With PBE, we obtain for a two-dimensional (2D) nanosheet of Ge2S5SeSn (remark: doubtful: the cell and its end members may not have kept one structure) a mixing energy relative to isostructural Sn3S5Se and Ge3S5Se sheets of 11.80 meV per atom.